Calculated properties

With HSE06, we obtain for interstitial Au in 4H-SiC in P63mc (4H polytype, charge +2, spin 1/2, about Cs symmetry, nucleus: Au with 4 C at 2.04 to 2.38 Å and 1 Si at 2.31 Å, part of the defect, 2.1 Å from the atom with the most spin) (remark: transition-metal guests' couplings missed their lab check; rough, as it's sensitive to the k-mesh; the orbital term is left out, and may be large) a principal ¹⁹⁷Au hyperfine value (smallest in size) of 18.8 MHz, a principal ¹⁹⁷Au hyperfine value (middle in size) of -44.3 MHz, a principal ¹⁹⁷Au hyperfine value (largest in size) of -52.2 MHz and a core-polarization part of the isotropic ¹⁹⁷Au hyperfine coupling of -10.6 MHz.